r2SCANh run on InNa2RhS4 (R-3m) finished: atomic volume = 19.0 A^3/atom
DFT-r2SCAN run on HN4Sc5 (I4/m) finished: ratio of the two largest principal plasma energies (smaller/larger) = 1, solar absorption efficiency of a flat surface = 60 %, visible light transmittance of a film 200 nm thick = 1 %, −Re(ε)/Im(ε) at a wavelength of 555 nm = 0.00, 555 nm reflectivity = 20 %, difference in reflectivity between polarization directions at a wavelength of 555 nm = 3 points
r2SCAN's bands fitted to HSE06's (with spin-orbit coupling) run on SSe11 (C2) finished: electronic band gap used (HSE06 hybrid functional, spin-orbit effects included) = 1.64 eV
r2SCAN+rVV10 run on MgSnN2 (R-3m) finished: atomic volume = 11.1 A^3/atom
r2SCAN+rVV10 run on AgCuGaInTe4 (I-4) finished: largest principal value of the r2SCAN BTE lattice thermal conductivity tensor at 300 K = 3.67 W/m·K
DFT-r2SCAN run on BiLiS2 (R-3m) finished: net magnetization = 0.00 μ_B/atom
DFT-r2SCAN run on Ga2Pt2Zn(01-11) surface (P-3m1) finished: surface energy σ = 1.04 J/m²
DFT-r2SCAN run on BGd6Si3 (Amm2) finished: shear modulus = 41 GPa, elastic modulus = 102 GPa
r2SCAN+U run on AlMoO3 (P63/mmc) finished: formation energy per atom = -2.65 eV/atom
DFT-r2SCAN run on Ag3Ge5P6 (I-43m) finished: volumetric mass density = 5.21 g/cc, decomposition energy (negative if stable) = -13 meV atom⁻¹, cohesive energy = 3.50 eV/atom
DFT-r2SCAN run on AsHfNb (Pnma) finished: atomic volume = 17.9 A^3/atom
DFT-r2SCAN run on Ag5O6Pb2 (P-31m) finished: shear modulus = 18 GPa, elastic modulus = 52 GPa